Simulation summary

Calculations on holes in Li2CdSiS4 (Pmn21) with HSE06+SOC yield a Seebeck coefficient at 900 K and a carrier concentration of 1e+18 cm⁻³ of 752 μV K⁻¹, a Seebeck coefficient at 900 K and a carrier concentration of 1e+19 cm⁻³ of 554 μV K⁻¹, a Seebeck coefficient at 900 K and a carrier concentration of 1e+20 cm⁻³ of 357 μV K⁻¹ and a Seebeck coefficient at 900 K and a carrier concentration of 1e+21 cm⁻³ of 168 μV K⁻¹.
With r2SCAN meta-GGA, we obtain for CaMgSc4S8 (R3m) an electron polaron coupling constant α of 1.72, a binding energy of the electron polaron of 78 meV, a polaron-renormalized electron effective mass of 1.2 m_0 and a mean energy of the longitudinal polar phonons of 45 meV.
With r2SCAN meta-GGA, we obtain for Al3SrLiN4 (P-1) a highest polar LO phonon frequency of 871 cm⁻¹.
With r2SCAN meta-GGA, we obtain for Rb2BaCr2O8 (R-3m) (remark: has imaginary modes; without LO-TO splitting) a maximum zone-center phonon frequency (no LO-TO splitting) of 947 cm⁻¹.